Computed values

Formula & Space group & System & Theory & Result \\
\hline
A15 Nb3Ge & - & - & r2SCAN & Nb 4d PDOS at EF (states/eV/Nb atom) 1.51; Ge 4s PDOS at EF (states/eV/Ge atom) 0.042; Ge 4p PDOS at EF (states/eV/Ge atom) 0.35 \\
Ag14ZnSn & Amm2, orthorhombic & - & r2SCAN & average QTAIM atomic volume of Ag 17.5 Å^3; average QTAIM atomic volume of Zn 14.6 Å^3; average QTAIM atomic volume of Sn 19.9 Å^3 \\
Y2ScAlC & P4/mmm, tetragonal & - & r2SCAN & electronic DOS at the Fermi energy 0.14 per eV per atom \\
Y3MgAg & Cmcm, orthorhombic & - & r2SCAN & Y 4d electron count per atom (filled states) 2.2; yttrium 4d band centre (filled states only, Fermi level at zero) -1.20 eV; Ag 4d electron count per atom (filled states) 9.7; silver 4d band centre (filled states only, Fermi level at zero) -4.90 eV \\
La2YAg2 & P4/mbm & - & r2SCAN & resistivity × MFP, worst axis 22.0 ×10⁻¹⁶ Ω m² \\
Y2Ni2Ir2P3 & I-4m2 & 193Ir Mössbauer spectrum & r2SCAN & Ir IS vs. Ir metal -0.51 mm/s \\
Ca2In & P63/mmc, hexagonal & - & r2SCAN & Ca–In nearest-neighbor distance 3.20 Å; nearest-neighbour spacing d(Ca–Ca) 3.57 Å \\
K2OsO2Cl4 & I4/mmm, tetragonal & - & HSE06 & computed Eg (direct) 3.34 eV; computed SOC-corrected band gap 3.24 eV; computed direct gap Eg,dir with spin-orbit coupling included 3.29 eV \\
MgZn2MnS4 & I-42m & - & r2SCAN & cell volume per atom 20.9 Å3/atom \\
VP4O12 & C2/c, monoclinic & - & HSE06 & computed Eg (direct) 3.19 eV \\
C6H6BNO4 & P21/c, monoclinic & - & r2SCAN+rVV10 shifted to the HSE06 gap & refractive index in the long-wavelength limit 1.79; high-frequency dielectric constant 3.21; refractive index at 589 nm 1.86; Δn(λ → ∞) 0.342; birefringence at 589 nm 0.416; Abbe value 14 \\
KNiGa2(PO4)3·2H2O & C2/c, monoclinic & - & HSE06 & computed Eg (direct) 6.00 eV \\
Ga3Ge & Pm-3m, cubic & - & r2SCAN & average QTAIM atomic volume of Ga 17.5 Å^3; average QTAIM atomic volume of Ge 20.0 Å^3 \\
C20H26N4NiO8 & P-1 & - & r2SCAN+rVV10 & N 2p electron count per atom (filled states) 3.1; occupied N 2p band center relative to the valence band maximum -6.21 eV; H 1s electron count per atom (filled states) 0.6; occupied H 1s band center relative to the valence band maximum -6.88 eV; Ni 3d electron count per atom (filled states) 8.5; occupied Ni 3d band center relative to the valence band maximum -1.51 eV \\
AuSb2H4F16 & P-1, triclinic & - & r2SCAN+rVV10 & ΔEf -2.01 eV per atom \\
Mo4Ir5Zn & P4/mmm & - & r2SCAN & shear modulus G 167 GPa; Young's modulus E 422 GPa; lateral contraction ratio ν 0.27; mass per unit volume 16.1 g/cm³; incompressibility K 301 GPa; universal elastic anisotropy index 0.49 \\
BaNpTaO6 & P-31c, trigonal & - & r2SCAN & cell volume per atom 16.9 Å3/atom \\
Rb2CmNb2O7 & Cmcm, orthorhombic & - & r2SCAN & formation enthalpy with spin-orbit coupling -2.824 eV per atom; electronic density of states N(EF) with SO coupling 0.08 per eV per atom \\
C14H8ClCrHgNO3 & P21, monoclinic & - & r2SCAN+rVV10 & hole effective mass along b 42 mₑ; hole band mass in a direction inclined at 2° to [100] 43 mₑ \\
GaPTeS3 & P1 & - & r2SCAN+rVV10 & 24 component of the elastic stiffness tensor in Voigt notation -7.6 GPa; 25 component of the elastic stiffness tensor in Voigt notation 3.9 GPa; 26 component of the elastic stiffness tensor in Voigt notation -3.6 GPa; 34 component of the elastic stiffness tensor in Voigt notation -3.6 GPa; 35 component of the elastic stiffness tensor in Voigt notation 4.1 GPa; 36 component of the elastic stiffness tensor in Voigt notation 2.2 GPa \\
C22H18F4I2N2S2 & P-1, triclinic & - & r2SCAN+rVV10 & abs(CQ) for S 30.4 MHz; highest-frequency S NQR line 17.4 MHz; EFG tensor eigenvalue Vzz for I 126 ×10²¹ V/m²; iodine electric field gradient (EFG) asymmetry parameter 0.08; abs(CQ) for I 2101 MHz; highest-frequency I NQR line 630 MHz \\
RbAmW2O8 & C2/c, monoclinic & - & r2SCAN & EFG tensor eigenvalue Vzz for Rb 1.72 ×10²¹ V/m²; rubidium electric field gradient (EFG) asymmetry parameter 0.63; abs(CQ) for Rb 5.54 MHz; highest-frequency Rb NQR line 2.94 MHz; EFG tensor eigenvalue Vzz for W 29.6 ×10²¹ V/m²; tungsten electric field gradient (EFG) asymmetry parameter 0.67 \\
Ba2CeGeO6 & Fm-3m & - & HSE06 & computed band gap Eg 3.85 eV \\
La3IrS2 & I4/mmm, tetragonal & - & r2SCAN+rVV10 & Bader partial charge averaged over La sites 1.58 e; Bader partial charge averaged over Ir sites -1.83 e; Bader partial charge averaged over S sites -1.46 e \\